Formula & Case & Functional & Remark & Result \\
\hline
H-capped silicon (100)-(2×1) surface, one H on each atom of the dimers & reaction Si-H* + RuO4 → Si-(RuO4·H)*, slab cell with a surface area of 1.18 nm² & r2SCAN+rVV10 & this method missed its lab check on barriers; a lower path may exist; a lower, reacted state exists; an electron probably moves on adsorption & ΔE‡ (from the adsorbed state) 0.12 eV \\
amorphous SiO2 with 4.1 OH per nm² & etch step (*O)2SiF2 + CH3F(g) → (*O)SiF3 + *OCH3 (CH3F breaking the Si-O back bond; once the site has reacted with 1 HF), at the Si that starts bonded to F at 1.57, F at 1.58, O at 1.60 and O at 1.61 Å, whose 1.61 Å bond breaks, 1.45 nm² cell & HSE06-D3(BJ)//r2SCAN+rVV10 with a ωB97M-V cluster correction & r2SCAN+rVV10 missed its lab check on barriers; one patch of a glass that a learned potential made; one site of one small amorphous model; the surface is metastable, as it has a lower form & intrinsic activation barrier (referenced to the adsorbed reactants) 2.47 eV; transition-state energy relative to the separated reactants 2.10 eV; reverse barrier 2.53 eV; largest energy rise from any state to a later one on the reaction profile (overall barrier) 2.47 eV \\
amorphous HfO2 with 6.7 OH per nm² & reaction O-H* + Ru(EtCp)2 → O-Ru(EtCp)* + EtCpH (Ru(EtCp)2 = bis(ethylcyclopentadienyl)ruthenium), 1.19 nm² cell & rev-vdW-DF2//r2SCAN+rVV10 & r2SCAN+rVV10 missed its lab check on barriers; crowded by its periodic images; one patch of a glass that a learned potential made & ΔE‡ (from the adsorbed state) 1.98 eV \\
Ge(100)-(2×1) slab fully Cl-capped at the dimers, one Cl per dimer atom & etch step (*Ge)2GeCl2 → the surface without it + GeCl2(g) (GeCl2 leaving; once the site has reacted with 1 Cl2), A = 1.28 nm² per surface cell & HSE06-D3(BJ)//r2SCAN+rVV10 & r2SCAN+rVV10 missed its lab check on barriers; a lower path may exist; includes the strain of a crowded layer & forward activation energy 0.88 eV; reverse activation barrier relative to the adsorbed products 0.16 eV; highest overall barrier between any state and a later state, with the desorption step counted 1.18 eV \\
bare Si0.5Ge0.5(001)-2×1 surface, epitaxially strained to silicon (−2.0%) & reaction BH3(g) → BH2* + H* (dissociative adsorption) at the two atoms of one dimer (bare Si and bare Si), lateral cell area of 2.36 nm² & HSE06-D3(BJ)//r2SCAN+rVV10 & r2SCAN+rVV10 missed its lab check on barriers; one random arrangement of the alloy & transition-state energy relative to the adsorbed state 0.09 eV; transition-state energy relative to the separated reactants -1.98 eV; reverse barrier 0.01 eV \\
bare Cu(110) & reaction BuSH → SBu* + H* (by S-H scission; BuSH = butanethiol), 1.08 nm² cell & r2SCAN+rVV10 & this method missed its lab check on barriers & ΔE‡ (from the adsorbed state) 0.27 eV; transition-state energy relative to the separated reactants -1.11 eV \\
NH2/NH-terminated β-Si3N4(0001) (6.0 and 6.0 nm⁻², respectively) & etch step (*N)2(*NH)Si(CF3) + H2O(g) → (*N)2Si(CF3)(OH) + *NH2 (H2O breaking the Si-N back bond (to *NH)), A = 1.50 nm² per surface cell & ωB97M-V//r2SCAN+rVV10 & r2SCAN+rVV10 missed its lab check on barriers & ΔE‡ relative to the adsorbed state 2.33 eV; transition-state energy relative to the separated reactants 1.88 eV; reverse barrier height referenced to an intermediate 0.69 eV \\
otherwise H-covered 4H-SiC(11-20) & reaction BH3(g) → BH2* + H* (dissociative adsorption; BH2 goes to the C atom and H to the Si atom) at two bonded surface atoms (bare Si and bare C), 1.07 nm² cell & r2SCAN+rVV10 & this method missed its lab check on barriers; no saddle was found; the barrier from the intact adsorbed state is unknown & activation barrier from the start of the path 0.00 eV \\
bare (100) face of TiN & reaction Mo(NtBu)2(NMe2)2 → Mo(NtBu)2(NMe2)* + NMe2* (Mo(NtBu)2(NMe2)2 = bis(tert-butylimido)bis(dimethylamido)molybdenum) at a full inhibitor layer of aniline (bound by aniline → C6H6N* + ½ H2; 4.5 per nm²), slab cell with a surface area of 1.78 nm² & rev-vdW-DF2//r2SCAN+rVV10 & not checked against measurements; from a constrained structure, not a true saddle; its electronic state is in doubt & ΔE‡ (from the adsorbed state) 5.78 eV \\
YF3(010) & ligand transfer F* + SiCl2(CH3)2 → Cl* + SiFCl(CH3)2, which hands Cl to a top Y atom (originally bonded to 8 F), 1.66 nm² cell & HSE06-D3(BJ)//r2SCAN+rVV10 & r2SCAN+rVV10 missed its lab check on barriers; a higher saddle may lie on the way; the saddle covers only a later part of the step & ΔE‡ relative to the adsorbed state 0.53 eV; transition-state energy relative to the separated reactants -0.11 eV; highest overall barrier between any state and a later state, with the desorption step counted 0.73 eV \\
clean Ru(0001) surface & reaction benzotriazole → C6H5N3* (with its ring open), slab cell with a surface area of 1.01 nm² & r2SCAN+rVV10 & this method missed its lab check on barriers & ΔE‡ (from the adsorbed state) 0.22 eV; transition-state energy relative to the separated reactants -2.93 eV \\
bare W(110) & reaction MoCl5 → MoCl5* (between the inhibitors) at a full inhibitor layer of butylamine (bound by BuNH2 → C4H10N* + ½ H2; 6.1 per nm²), less one molecule per cell,, 1.48 nm² cell & rev-vdW-DF2//r2SCAN+rVV10 & not checked against measurements; the adsorbed precursor is ionized, so this holds only at about one per cell; the top may be a constrained point on the way into the layer & ΔE‡ (from the adsorbed state) 0.90 eV \\